Computed values

PbPr2I2 [R-3m, no. 166] was studied in r2SCAN+rVV10 (remark: 4f moments left out), where its net moment equals 0.00 μB/atom.
The (010) surface of ZnMoO4 [P-1] was studied in r2SCAN meta-GGA, where its surface energy equals 0.43 J/m2.